Relaxed structures from a DFT study of Ta at the coincidence interface of Rh(111) with N-terminated wurtzite AlN(000-1)

They can include metastable forms and reference structures, such as a clean host or a free molecule. Learned potentials proposed many of the starting structures, and made any amorphous part.

A periodic cell (Al36N36Rh83Ta), relaxed in r2SCAN with the first 30 atoms held:
156
Lattice="8.0621 4.6547 0 -8.0621 4.6547 0 0 0 25.6194" pbc="T T T"
N -0.891 1.541 21.264
N -3.59 3.099 21.264
N 1.785 3.099 21.264
N -6.266 4.657 21.264
N -0.891 4.657 21.264
N 4.484 4.657 21.264
N -3.579 6.196 21.264
N 1.796 6.196 21.264
N -0.902 7.754 21.264
Al -2.676 1.566 21.894
Al 2.699 1.566 21.894
Al -0.02 3.099 21.894
Al 5.354 3.098 21.894
Al -2.676 4.632 21.894
Al 2.699 4.632 21.894
Al 0.011 6.221 21.894
Al 2.667 7.753 21.894
Al 0.012 9.287 21.894
Rh -1.791 3.099 24.238
Rh 3.584 3.099 24.238
Rh 0.897 7.754 24.238
Rh -0.451 0.773 24.287
Rh -4.474 3.101 24.287
Rh 0.9 3.101 24.287
Rh -5.821 5.422 24.287
Rh -3.138 5.429 24.287
Rh -0.447 5.422 24.287
Rh 2.237 5.428 24.287
Rh 4.928 5.422 24.287
Rh -1.787 7.756 24.287
Rh -3.124 2.306 0.843
Rh -0.442 2.341 0.843
Rh 2.251 2.307 0.841
Rh -7.187 4.648 0.843
Rh -1.813 4.647 0.843
Rh 3.563 4.646 0.841
Rh -3.13 6.995 0.842
Rh -0.437 6.961 0.843
Rh 2.246 6.995 0.844
Rh 0.897 4.648 0.855
Rh 6.267 4.648 0.855
Rh -4.48 4.652 0.855
Rh -1.787 1.547 3.028
Rh 0.891 1.545 3.027
Rh -5.826 3.879 3.03
Rh -3.138 3.869 3.029
Rh -0.452 3.879 3.029
Rh 2.237 3.868 3.032
Rh 4.922 3.879 3.032
Rh -4.473 6.202 3.032
Rh -1.789 6.2 3.027
Rh 0.901 6.201 3.029
Rh 3.582 6.206 3.027
Rh -0.451 8.524 3.03
Rh -0.452 0.768 5.234
Rh -4.482 3.101 5.234
Rh -1.794 3.098 5.217
Rh 0.896 3.095 5.224
Rh 3.581 3.098 5.238
Rh -5.825 5.428 5.22
Rh -3.136 5.429 5.224
Rh -0.448 5.424 5.233
Rh 2.24 5.424 5.219
Rh 4.92 5.425 5.223
Rh -1.796 7.751 5.22
Rh 0.893 7.752 5.223
Rh -3.138 2.322 7.412
Rh -0.45 2.322 7.412
Rh 2.237 2.324 7.427
Rh -7.16 4.65 7.417
Rh -4.481 4.644 7.417
Rh -1.795 4.649 7.412
Rh 3.582 4.648 7.427
Rh 0.887 4.652 7.417
Rh 6.272 4.654 7.417
Rh -3.14 6.976 7.427
Rh -0.456 6.985 7.417
Rh 2.233 6.968 7.417
Rh -1.762 1.537 9.606
Rh 0.891 1.554 9.612
Rh 2.241 3.83 9.637
Rh -5.833 3.911 9.606
Rh -3.163 3.85 9.606
Rh -0.459 3.907 9.606
Rh 4.882 3.89 9.638
Rh -4.447 6.227 9.638
Rh -1.8 6.197 9.612
Rh 0.929 6.189 9.607
Rh 3.587 6.199 9.612
Rh -0.48 8.503 9.606
Rh -1.796 3.096 11.707
Rh 0.891 7.753 11.698
Rh -0.398 0.673 11.794
Rh -4.595 3.097 11.794
Rh 0.778 3.085 11.795
Rh -3.07 5.332 11.794
Rh 2.308 5.324 11.754
Rh -5.776 5.537 11.754
Rh -0.395 5.521 11.794
Rh 4.969 5.53 11.795
Rh -1.92 7.737 11.754
Ta 3.578 3.097 12.224
N -0.014 0.02 13.825
N 2.728 1.623 13.789
N -5.347 3.094 13.827
N 0.014 3.095 13.848
N 5.284 3.094 13.789
N 2.731 4.573 13.789
N -2.696 4.662 13.846
N -0.02 6.176 13.826
N 5.363 6.187 13.848
Al -6.262 4.661 14.318
Al 1.796 6.184 14.318
Al -0.915 7.754 14.318
Al -0.905 1.556 14.372
Al -3.572 3.097 14.372
Al -0.903 4.636 14.372
Al 1.735 3.098 14.453
Al 4.505 4.694 14.452
Al -3.559 6.152 14.452
N -6.266 4.657 16.24
N 1.795 6.191 16.24
N -0.907 7.753 16.24
N -0.901 1.553 16.285
N -3.575 3.098 16.285
N 1.795 3.098 16.318
N -0.901 4.641 16.285
N 4.476 4.644 16.317
N -3.587 6.204 16.317
Al -0.001 6.201 16.842
Al 2.686 7.752 16.842
Al 0 9.303 16.842
Al -2.683 1.554 16.887
Al -0.011 3.097 16.887
Al -2.683 4.64 16.887
Al 2.681 4.658 16.893
Al -5.381 6.192 16.893
Al -2.678 7.752 16.892
N -0.002 3.098 18.778
N -2.686 4.648 18.778
N 2.686 4.652 18.779
N -5.376 6.199 18.779
N 0.002 6.205 18.751
N 5.376 6.203 18.778
N -2.684 7.753 18.779
N 2.683 7.753 18.75
N 0.002 9.301 18.751
Al -0.892 1.541 19.364
Al -3.59 3.098 19.364
Al 1.788 3.098 19.369
Al -6.272 4.646 19.363
Al -0.892 4.656 19.364
Al 4.481 4.653 19.369
Al -3.581 6.198 19.369
Al 1.79 6.205 19.363
Al -0.892 7.753 19.363

A periodic cell (Al36N36Rh83Ta), relaxed in r2SCAN with the first 30 atoms held:
156
Lattice="8.0621 4.6547 0 -8.0621 4.6547 0 0 0 25.6194" pbc="T T T"
N -0.891 1.541 21.264
N -3.59 3.099 21.264
N 1.785 3.099 21.264
N -6.266 4.657 21.264
N -0.891 4.657 21.264
N 4.484 4.657 21.264
N -3.579 6.196 21.264
N 1.796 6.196 21.264
N -0.902 7.754 21.264
Al -2.676 1.566 21.894
Al 2.699 1.566 21.894
Al -0.02 3.099 21.894
Al 5.354 3.098 21.894
Al -2.676 4.632 21.894
Al 2.699 4.632 21.894
Al 0.011 6.221 21.894
Al 2.667 7.753 21.894
Al 0.012 9.287 21.894
Rh -1.791 3.099 24.238
Rh 3.584 3.099 24.238
Rh 0.897 7.754 24.238
Rh -0.451 0.773 24.287
Rh -4.474 3.101 24.287
Rh 0.9 3.101 24.287
Rh -5.821 5.422 24.287
Rh -3.138 5.429 24.287
Rh -0.447 5.422 24.287
Rh 2.237 5.428 24.287
Rh 4.928 5.422 24.287
Rh -1.787 7.756 24.287
Rh -3.123 2.308 0.845
Rh -0.441 2.344 0.844
Rh 2.253 2.308 0.846
Rh -7.186 4.649 0.84
Rh -1.81 4.648 0.843
Rh 3.563 4.649 0.842
Rh -3.128 6.998 0.84
Rh -0.435 6.964 0.847
Rh 2.248 6.997 0.842
Rh -4.478 4.651 0.854
Rh 0.894 4.651 0.855
Rh 6.271 4.652 0.854
Rh -1.784 1.552 3.029
Rh 0.897 1.552 3.023
Rh -5.824 3.882 3.031
Rh -3.136 3.871 3.029
Rh -0.449 3.882 3.038
Rh 2.239 3.872 3.029
Rh 4.927 3.883 3.03
Rh -4.471 6.205 3.031
Rh -1.789 6.205 3.022
Rh 0.903 6.205 3.028
Rh 3.584 6.205 3.026
Rh -0.448 8.526 3.029
Rh -0.445 0.762 5.206
Rh -4.472 3.107 5.229
Rh -1.787 3.104 5.233
Rh 0.894 3.103 5.232
Rh 3.58 3.109 5.226
Rh -5.828 5.433 5.231
Rh -3.146 5.44 5.202
Rh -0.448 5.43 5.231
Rh 2.253 5.439 5.208
Rh 4.934 5.434 5.231
Rh -1.791 7.753 5.232
Rh 0.898 7.754 5.23
Rh -3.137 2.334 7.426
Rh -0.445 2.331 7.434
Rh 2.238 2.334 7.424
Rh -7.159 4.654 7.418
Rh -4.476 4.657 7.435
Rh -1.783 4.658 7.424
Rh 0.9 4.657 7.432
Rh 3.593 4.661 7.421
Rh 6.274 4.655 7.438
Rh -3.139 6.979 7.413
Rh -0.45 6.985 7.428
Rh 2.244 6.978 7.418
Rh 0.9 1.548 9.628
Rh -1.753 1.55 9.623
Rh -5.828 3.906 9.612
Rh -3.143 3.855 9.617
Rh 2.221 3.852 9.618
Rh 4.922 3.903 9.615
Rh -4.443 6.204 9.612
Rh -1.78 6.187 9.639
Rh 0.923 6.193 9.632
Rh 3.584 6.206 9.635
Rh -0.461 8.514 9.617
Ta -0.451 3.892 9.676
Rh 3.594 3.109 11.714
Rh 0.908 7.791 11.72
Rh -0.393 0.693 11.811
Rh -4.597 3.104 11.809
Rh -1.779 3.11 11.755
Rh 0.813 3.104 11.824
Rh -3.071 5.341 11.809
Rh 2.3 5.336 11.816
Rh -5.747 5.528 11.813
Rh 4.979 5.542 11.821
Rh -0.399 5.604 11.823
Rh -1.905 7.777 11.813
N -0.013 0.009 13.832
N 0.006 3.094 13.829
N -2.7 4.659 13.834
N 2.672 4.661 13.84
N -5.394 6.184 13.839
N 5.351 6.173 13.847
N -2.67 7.746 13.834
N 2.699 7.747 13.835
N -0.014 6.174 13.878
Al -0.909 1.545 14.378
Al -3.585 3.092 14.379
Al 1.788 3.096 14.386
Al -6.278 4.641 14.377
Al -0.904 4.638 14.388
Al 4.469 4.634 14.382
Al -3.592 6.201 14.374
Al 1.784 6.201 14.387
Al -0.892 7.748 14.382
N -0.904 1.548 16.286
N -3.581 3.095 16.286
N 1.791 3.095 16.289
N -6.278 4.64 16.286
N -0.905 4.636 16.294
N 4.47 4.636 16.29
N -3.59 6.203 16.284
N 1.788 6.203 16.294
N -0.894 7.752 16.29
Al -0.004 3.093 16.876
Al -2.694 4.648 16.873
Al 2.683 4.648 16.875
Al -5.38 6.195 16.87
Al -0.005 6.195 16.868
Al 5.369 6.194 16.869
Al -2.689 7.748 16.872
Al 2.686 7.75 16.873
Al -0.005 9.303 16.872
N -0.002 3.095 18.776
N -2.69 4.648 18.774
N 2.685 4.647 18.775
N -5.376 6.2 18.772
N -0.002 6.2 18.772
N 5.373 6.199 18.772
N -2.689 7.75 18.774
N 2.686 7.752 18.774
N -0.002 9.303 18.774
Al -0.897 1.543 19.36
Al -3.587 3.096 19.36
Al 1.788 3.096 19.36
Al 4.479 4.649 19.36
Al -6.271 4.65 19.36
Al -0.897 4.65 19.359
Al -3.584 6.198 19.36
Al 1.79 6.198 19.359
Al -0.899 7.751 19.359

A periodic cell (Al36N36Rh83Ta), relaxed in r2SCAN with the first 30 atoms held:
156
Lattice="8.0621 4.6547 0 -8.0621 4.6547 0 0 0 25.6194" pbc="T T T"
N -0.891 1.541 21.264
N -3.59 3.099 21.264
N 1.785 3.099 21.264
N -6.266 4.657 21.264
N -0.891 4.657 21.264
N 4.484 4.657 21.264
N -3.579 6.196 21.264
N 1.796 6.196 21.264
N -0.902 7.754 21.264
Al -2.676 1.566 21.894
Al 2.699 1.566 21.894
Al -0.02 3.099 21.894
Al 5.354 3.098 21.894
Al -2.676 4.632 21.894
Al 2.699 4.632 21.894
Al 0.011 6.221 21.894
Al 2.667 7.753 21.894
Al 0.012 9.287 21.894
Rh -1.791 3.099 24.238
Rh 3.584 3.099 24.238
Rh 0.897 7.754 24.238
Rh -0.451 0.773 24.287
Rh -4.474 3.101 24.287
Rh 0.9 3.101 24.287
Rh -5.821 5.422 24.287
Rh -3.138 5.429 24.287
Rh -0.447 5.422 24.287
Rh 2.237 5.428 24.287
Rh 4.928 5.422 24.287
Rh -1.787 7.756 24.287
Rh -3.123 2.306 0.841
Rh -0.441 2.341 0.844
Rh 2.249 2.306 0.844
Rh -7.188 4.648 0.844
Rh -1.813 4.647 0.841
Rh 3.561 4.646 0.841
Rh -3.13 6.996 0.842
Rh -0.436 6.962 0.842
Rh 2.245 6.997 0.841
Rh -4.48 4.649 0.858
Rh 6.268 4.649 0.858
Rh 0.894 4.651 0.858
Rh -1.787 1.547 3.03
Rh 0.894 1.547 3.032
Rh -5.828 3.88 3.03
Rh -3.139 3.869 3.031
Rh -0.452 3.878 3.028
Rh 2.235 3.869 3.03
Rh 4.922 3.879 3.031
Rh -4.476 6.202 3.028
Rh -1.794 6.202 3.026
Rh 0.9 6.202 3.03
Rh 3.581 6.202 3.023
Rh -0.451 8.524 3.028
Rh -0.448 0.772 5.234
Rh -4.489 3.098 5.229
Rh -1.807 3.105 5.206
Rh 0.892 3.095 5.234
Rh 3.591 3.104 5.205
Rh -5.829 5.427 5.234
Rh -3.141 5.429 5.23
Rh -0.453 5.421 5.23
Rh 2.24 5.419 5.228
Rh 4.927 5.431 5.228
Rh 0.892 7.739 5.206
Rh -1.791 7.754 5.231
Rh -3.145 2.33 7.418
Rh -0.449 2.316 7.426
Rh 2.228 2.324 7.426
Rh -4.482 4.649 7.44
Rh -7.164 4.655 7.425
Rh -1.793 4.652 7.418
Rh 0.893 4.651 7.44
Rh 3.589 4.65 7.418
Rh 6.266 4.65 7.44
Rh -3.139 6.975 7.418
Rh -0.454 6.978 7.419
Rh 2.232 6.968 7.418
Rh -1.749 1.54 9.62
Rh -3.154 3.849 9.618
Rh 2.205 3.837 9.62
Rh -5.844 3.918 9.619
Rh -0.464 3.9 9.611
Rh 4.907 3.898 9.618
Rh -4.456 6.198 9.612
Rh -1.797 6.202 9.636
Rh 0.919 6.202 9.618
Rh 3.578 6.201 9.63
Rh -0.469 8.506 9.612
Ta 0.89 1.546 9.72
Rh -1.788 3.085 11.717
Rh 3.558 3.093 11.716
Rh 0.894 7.768 11.716
Rh -0.45 0.666 11.833
Rh -4.589 3.088 11.809
Rh 0.797 3.148 11.834
Rh -3.061 5.315 11.817
Rh 2.295 5.34 11.809
Rh -5.738 5.479 11.833
Rh 4.965 5.521 11.809
Rh -0.397 5.55 11.818
Rh -1.934 7.74 11.818
N 0.002 0.01 13.842
N -5.353 3.098 13.838
N 0.013 3.086 13.844
N -2.7 4.667 13.842
N 2.675 4.666 13.835
N -5.391 6.193 13.843
N -0.012 6.18 13.844
N 5.364 6.18 13.836
N -2.665 7.752 13.845
Al -0.9 1.546 14.389
Al -3.576 3.096 14.378
Al 1.794 3.099 14.389
Al -6.27 4.645 14.389
Al -0.901 4.639 14.378
Al 4.474 4.641 14.378
Al -3.589 6.208 14.378
Al 1.787 6.207 14.377
Al -0.886 7.752 14.378
N -0.9 1.548 16.292
N -3.575 3.096 16.287
N 1.796 3.099 16.293
N -6.271 4.644 16.293
N -0.9 4.642 16.288
N 4.474 4.643 16.287
N -3.587 6.207 16.287
N 1.789 6.207 16.286
N -0.887 7.752 16.288
Al 0 3.097 16.874
Al -2.689 4.651 16.87
Al 2.686 4.653 16.873
Al -5.375 6.2 16.874
Al -0.001 6.198 16.87
Al 5.372 6.197 16.873
Al -2.684 7.752 16.87
Al 2.692 7.751 16.872
Al 0 9.304 16.874
N 0 3.098 18.774
N -2.687 4.65 18.773
N 2.688 4.65 18.774
N -5.374 6.202 18.775
N 0.001 6.201 18.772
N 5.375 6.201 18.774
N -2.687 7.753 18.772
N 2.688 7.752 18.774
N 0.001 9.304 18.775
Al -0.895 1.544 19.36
Al -3.584 3.098 19.36
Al 1.79 3.099 19.36
Al -6.268 4.651 19.36
Al -0.895 4.652 19.36
Al 4.48 4.651 19.36
Al -3.581 6.2 19.36
Al 1.793 6.2 19.36
Al -0.897 7.752 19.36

A periodic cell (Al36N36Rh83Ta), relaxed in r2SCAN with the first 30 atoms held:
156
Lattice="8.0621 4.6547 0 -8.0621 4.6547 0 0 0 25.6194" pbc="T T T"
N -0.891 1.541 21.264
N -3.59 3.099 21.264
N 1.785 3.099 21.264
N -6.266 4.657 21.264
N -0.891 4.657 21.264
N 4.484 4.657 21.264
N -3.579 6.196 21.264
N 1.796 6.196 21.264
N -0.902 7.754 21.264
Al -2.676 1.566 21.894
Al 2.699 1.566 21.894
Al -0.02 3.099 21.894
Al 5.354 3.098 21.894
Al -2.676 4.632 21.894
Al 2.699 4.632 21.894
Al 0.011 6.221 21.894
Al 2.667 7.753 21.894
Al 0.012 9.287 21.894
Rh -1.791 3.099 24.238
Rh 3.584 3.099 24.238
Rh 0.897 7.754 24.238
Rh -0.451 0.773 24.287
Rh -4.474 3.101 24.287
Rh 0.9 3.101 24.287
Rh -5.821 5.422 24.287
Rh -3.138 5.429 24.287
Rh -0.447 5.422 24.287
Rh 2.237 5.428 24.287
Rh 4.928 5.422 24.287
Rh -1.787 7.756 24.287
Rh -3.13 2.305 0.84
Rh -0.448 2.341 0.84
Rh 2.244 2.307 0.841
Rh -7.194 4.648 0.84
Rh -1.818 4.646 0.839
Rh 3.555 4.646 0.841
Rh -3.136 6.995 0.841
Rh -0.442 6.96 0.841
Rh 2.239 6.995 0.841
Rh -4.486 4.65 0.853
Rh 0.888 4.649 0.853
Rh 6.263 4.649 0.853
Rh -1.8 1.546 3.029
Rh 0.882 1.547 3.021
Rh -5.84 3.878 3.024
Rh -3.15 3.867 3.023
Rh -0.464 3.877 3.028
Rh 2.224 3.868 3.027
Rh 4.91 3.879 3.025
Rh -4.483 6.199 3.03
Rh -1.805 6.201 3.017
Rh 0.888 6.204 3.029
Rh 3.57 6.2 3.02
Rh -0.463 8.523 3.025
Rh -0.467 0.772 5.22
Rh -4.5 3.096 5.219
Rh -1.81 3.096 5.218
Rh 0.874 3.095 5.228
Rh 3.562 3.099 5.216
Rh -5.844 5.425 5.216
Rh -3.158 5.427 5.214
Rh -0.467 5.426 5.218
Rh 2.221 5.424 5.219
Rh 4.906 5.425 5.223
Rh -1.812 7.75 5.219
Rh 0.876 7.75 5.219
Rh -3.159 2.33 7.411
Rh -0.473 2.319 7.422
Rh 2.208 2.324 7.408
Rh -7.186 4.632 7.382
Rh -4.509 4.65 7.425
Rh 0.869 4.649 7.426
Rh 6.252 4.647 7.425
Rh -1.829 4.658 7.377
Rh 3.576 4.655 7.393
Rh -3.164 6.973 7.41
Rh -0.479 6.969 7.415
Rh 2.216 6.966 7.415
Rh -1.792 1.532 9.603
Rh 0.871 1.556 9.628
Rh 2.198 3.848 9.589
Rh -5.867 3.906 9.609
Rh -3.183 3.859 9.588
Rh -0.466 3.883 9.633
Rh 4.891 3.904 9.605
Rh -4.473 6.195 9.604
Rh -1.82 6.192 9.623
Rh 0.906 6.202 9.607
Rh 3.56 6.199 9.623
Rh -0.49 8.497 9.593
Rh -1.863 3.072 11.69
Rh 3.549 3.087 11.694
Rh 0.856 7.761 11.7
Rh -0.422 0.679 11.8
Rh -4.643 3.089 11.818
Rh -3.119 5.325 11.801
Rh 2.256 5.305 11.803
Rh -5.793 5.541 11.797
Rh -0.403 5.54 11.798
Rh 4.934 5.506 11.807
Rh -1.942 7.749 11.826
Ta 0.683 3.104 11.866
N 0.004 0.013 13.831
N -5.34 3.097 13.849
N -2.672 4.658 13.828
N 0.001 6.185 13.838
N 5.386 6.194 13.831
N -2.652 7.753 13.848
N 0.101 3.096 13.852
N 2.682 4.654 13.857
N -5.378 6.2 13.852
Al -0.88 1.547 14.381
Al -3.564 3.1 14.377
Al -6.26 4.645 14.374
Al -0.879 4.648 14.381
Al 4.493 4.649 14.371
Al -3.567 6.201 14.369
Al 1.799 6.208 14.379
Al -0.875 7.755 14.377
Al 1.868 3.098 14.495
N -0.884 1.555 16.285
N -3.563 3.099 16.287
N -6.262 4.646 16.287
N -0.884 4.642 16.286
N 4.487 4.647 16.284
N -3.575 6.205 16.283
N 1.799 6.207 16.29
N -0.876 7.754 16.287
N 1.816 3.098 16.35
Al -2.676 1.546 16.871
Al -5.361 3.099 16.87
Al 0.006 3.098 16.891
Al -8.051 4.651 16.873
Al -2.676 4.652 16.871
Al 2.706 4.666 16.893
Al -5.356 6.185 16.893
Al 0.01 6.201 16.873
Al -2.674 7.753 16.868
N -2.679 1.547 18.771
N -5.367 3.099 18.772
N 0.004 3.099 18.783
N -8.055 4.651 18.773
N -2.679 4.65 18.772
N 2.698 4.654 18.785
N -5.365 6.198 18.784
N 0.007 6.202 18.773
N -2.681 7.753 18.77
Al -0.889 1.544 19.365
Al -3.578 3.099 19.36
Al 1.798 3.099 19.363
Al -6.263 4.649 19.365
Al -0.889 4.654 19.365
Al 4.49 4.653 19.364
Al -3.572 6.2 19.364
Al 1.798 6.203 19.364
Al -0.892 7.754 19.36

A slab (Al36N36Rh84Ta, net moment 2.4 μB), relaxed in r2SCAN with the first 30 atoms held:
157
Lattice="8.0621 4.6547 0 -8.0621 4.6547 0 0 0 36.51" pbc="T T F"
N -0.891 1.541 13.892
N -3.589 3.099 13.892
N 1.785 3.099 13.892
N -6.266 4.657 13.892
N -0.891 4.657 13.892
N 4.484 4.657 13.892
N -3.578 6.196 13.892
N 1.796 6.196 13.892
N -0.902 7.754 13.892
Al -2.676 1.566 14.522
Al 2.699 1.566 14.522
Al -0.02 3.099 14.522
Al 5.354 3.098 14.522
Al -2.675 4.632 14.522
Al 2.699 4.632 14.522
Al 0.012 6.221 14.522
Al 2.667 7.753 14.522
Al 0.012 9.287 14.522
Rh -0.451 0.773 16.915
Rh -4.474 3.101 16.915
Rh -1.79 3.099 16.866
Rh 0.9 3.101 16.915
Rh 3.584 3.099 16.866
Rh -5.821 5.422 16.915
Rh -3.138 5.429 16.915
Rh -0.447 5.422 16.915
Rh 2.237 5.428 16.915
Rh 4.928 5.422 16.915
Rh -1.787 7.756 16.915
Rh 0.897 7.754 16.866
Ta -4.478 4.65 5.383
N -5.299 3.228 6.344
N -2.836 4.65 6.344
N -5.299 6.072 6.344
N 5.381 3.108 6.533
N 8.053 4.65 6.534
N 5.381 6.193 6.534
N -0.007 3.085 6.555
N 2.705 4.65 6.557
N -0.007 6.216 6.558
Al -0.911 1.519 6.929
Al 1.771 3.134 6.928
Al -0.854 4.649 6.929
Al 4.514 4.65 6.929
Al 1.773 6.168 6.929
Al -0.913 7.784 6.93
Al -3.495 2.949 7.157
Al -6.442 4.651 7.157
Al -3.496 6.352 7.157
N 1.812 3.066 8.88
N -0.934 4.651 8.88
N 1.812 6.236 8.88
N -0.895 1.547 8.95
N -3.592 3.116 8.986
N -6.25 4.651 8.986
N 4.48 4.651 8.95
N -3.592 6.185 8.986
N -0.895 7.754 8.95
Al -0.003 3.093 9.428
Al 2.695 4.65 9.429
Al -0.002 6.208 9.429
Al 2.683 1.558 9.546
Al 5.39 3.124 9.489
Al -2.675 4.65 9.546
Al 8.034 4.65 9.489
Al 5.391 6.177 9.489
Al 2.682 7.744 9.546
N -2.687 1.551 11.415
N 2.688 1.552 11.434
N 0.004 3.107 11.38
N -2.682 4.649 11.434
N 2.68 4.65 11.381
N 0.006 6.196 11.381
N -2.689 7.752 11.415
N 2.685 7.751 11.434
N 0.004 9.304 11.415
Al -0.89 1.552 11.959
Al -3.581 3.093 11.986
Al 1.783 3.111 11.97
Al -6.276 4.653 11.986
Al -0.88 4.653 11.97
Al 4.474 4.653 11.959
Al -3.577 6.206 11.986
Al 1.787 6.189 11.97
Al -0.893 7.747 11.959
Rh -3.124 2.305 19.093
Rh -0.442 2.341 19.093
Rh 2.25 2.305 19.093
Rh -7.188 4.647 19.093
Rh -4.48 4.649 19.105
Rh -1.813 4.647 19.093
Rh 0.894 4.649 19.105
Rh 3.561 4.646 19.093
Rh 6.269 4.649 19.105
Rh -3.13 6.995 19.093
Rh -0.437 6.96 19.093
Rh 2.245 6.995 19.093
Rh -1.787 1.545 21.28
Rh 0.892 1.546 21.276
Rh -5.83 3.879 21.281
Rh -3.141 3.865 21.281
Rh -0.455 3.879 21.281
Rh 2.234 3.865 21.281
Rh 4.92 3.879 21.281
Rh -4.474 6.2 21.281
Rh -1.795 6.2 21.276
Rh 0.901 6.2 21.28
Rh 3.58 6.2 21.276
Rh -0.454 8.52 21.281
Rh -0.451 0.77 23.478
Rh -4.482 3.096 23.478
Rh -1.795 3.096 23.478
Rh 0.893 3.096 23.478
Rh 3.58 3.096 23.478
Rh -5.827 5.424 23.477
Rh -3.139 5.424 23.478
Rh -0.453 5.424 23.477
Rh 2.236 5.424 23.478
Rh 4.922 5.424 23.477
Rh -1.795 7.75 23.478
Rh 0.892 7.751 23.478
Rh -3.139 2.321 25.682
Rh -0.451 2.32 25.682
Rh 2.236 2.321 25.683
Rh -7.169 4.648 25.683
Rh -4.482 4.648 25.683
Rh -1.794 4.648 25.683
Rh 0.892 4.648 25.683
Rh 3.58 4.648 25.683
Rh 6.267 4.648 25.683
Rh -3.139 6.975 25.682
Rh -0.452 6.976 25.683
Rh 2.236 6.975 25.682
Rh -1.796 1.545 27.862
Rh 0.892 1.545 27.862
Rh -5.826 3.871 27.862
Rh -3.139 3.872 27.862
Rh -0.451 3.872 27.862
Rh 2.236 3.872 27.862
Rh 4.923 3.871 27.862
Rh -4.483 6.199 27.862
Rh -1.795 6.199 27.862
Rh 0.892 6.199 27.862
Rh 3.579 6.199 27.862
Rh -0.451 8.527 27.862
Rh -0.454 0.767 30.015
Rh -4.485 3.095 30.015
Rh -1.798 3.095 30.015
Rh 0.889 3.095 30.015
Rh 3.577 3.095 30.015
Rh -5.829 5.422 30.015
Rh -3.141 5.422 30.015
Rh -0.454 5.422 30.015
Rh 2.233 5.422 30.015
Rh 4.92 5.422 30.015
Rh -1.798 7.749 30.015
Rh 0.889 7.749 30.015
